Computed values

compound	space group	system	functional	remark	result
LuGeO3Cl (001)	#12	-	r2SCAN	-	surface energy γ 0.4 J/m^2
Fe13Ga3	Amm2	-	r2SCAN	-	ΔE_f -0.1 eV atom⁻¹
MgRhP	#194	-	r2SCAN+rVV10, with independent particles	-	optical constant k of the film at 365 nm 2.19; refractive index n of the film at 365 nm 1.81
Mg2HgS3	#36	temperature: 300	r2SCAN	-	c-axis lattice thermal conductivity at 300 K from the Boltzmann transport equation with r2SCAN 3.11 W m⁻¹ K⁻¹
Tl3AgTe2	#14	-	perturbation theory (r2SCAN)	-	electronic relative permittivity ε_el provided to AMSET 15.6
Cu2HgSiS4	#31	temperature: 300, mass of: Hg, mass: 112.4	Boltzmann equation in r2SCAN, with Hg's mass set to 112.4	-	wave-like tunneling fraction of the lattice thermal conductivity at 300 K from the Boltzmann transport equation in r2SCAN with the mass of one element altered 8.28 %; four-phonon contribution to the total scattering rate of heat-carrying phonons at 300 K with one element's mass modified (BTE, r2SCAN) 22.8 %; phonon MFP at 50% κ_L accumulation at 300 K from the r2SCAN BTE with the atomic mass of one element modified 108.7 nm; κ_ph,a (300 K, r2SCAN BTE, modified mass for one atomic species) 2.07 W m⁻¹ K⁻¹; κ_l,b (300 K, BTE, r2SCAN, mass substitution on one element) 1.63 W m⁻¹ K⁻¹; lattice thermal conductivity along the c axis at 300 K (BTE, r2SCAN, one element's mass modified) 1.84 W m⁻¹ K⁻¹
Fe3Ir4	#139	-	r2SCAN	-	D_calc 16.59 g/cm3; energy above the lowest-energy combination of other phases 40 meV/atom; crystal binding energy relative to isolated atoms 6.21 eV atom⁻¹; D(E_F) 0.70 per eV per atom
CuAgSn	P63/mmc	-	vdW-DF3-opt2	-	D_calc 8.97 g/cm3; D(E_F) 0.291 per eV per atom
Co3Se4	C2/m	-	r2SCAN+rVV10	-	K_0 88 GPa
ZrTiCo	Imma	-	r2SCAN	-	ratio of the second-largest to the largest principal plasma energy 0.93; planar-surface α_s 40 %; T_vis (daylight, 10 nm thick film) 17 %; quasi-static Q_LSPR (−ε_1/ε_2) at 633 nm 0.00; reflectance at 633 nm 59 %; polarization contrast in reflectance at 633 nm 6 points
Nb3Ga2 (110)	#127	-	r2SCAN	-	surface energy γ 2.6 J/m^2
Ti4Pd15Au	#123	-	r2SCAN	-	atomic volume 15 Å3/atom
KSi2N3	#36	-	r2SCAN	-	D_calc 3.40 g/cm3; energy above the lowest-energy combination of other phases 21 meV/atom; crystal binding energy relative to isolated atoms 5.21 eV atom⁻¹
Sc4S3	#65	-	r2SCAN with the coupling to phonons	-	linear specific heat coefficient γ_el (r2SCAN, incl. any SOC correction) 11.30 mJ/(mol K²)
ErFeSi	P4/nmm	-	r2SCAN	-	ΔE_f -0.6 eV atom⁻¹
PbBi2Se4	#166	-	rev-vdW-DF2	-	total magnetic moment per atom 0.0 μB per atom
Er6C3Te2	#12	-	r2SCAN	-	atomic volume 22 Å3/atom
ScAsS	#62	temperature: 300	r2SCAN+rVV10	-	r2SCAN BTE 4ph share of heat-carrying phonon scattering at T = 300 K 12.6 %; r2SCAN BTE mean free path Λ_50 at 50% thermal conductivity accumulation at 300 K 16.6 nm
Cs3Ta(O2)4 (cesium tetraperoxotantalate)	#121	(110) facet	r2SCAN	may be polar	surface energy γ 0.4 J/m^2
CuRhSnS4	#74	-	r2SCAN	-	total magnetic moment per atom 0.0 μB per atom
double perovskite Ca2AlTaO6	-	-	r2SCAN	-	K_0 192 GPa
Rb2NiF6 (rubidium hexafluoronickelate(IV))	#225	-	HSE06	-	calculated VBM–CBM gap 4.7 eV
TiSn2O6	#136	-	r2SCAN+U+rVV10	-	calculated smallest direct gap 2.46 eV
β-calcium	-	-	r2SCAN	-	ΔE_f 0.0 eV atom⁻¹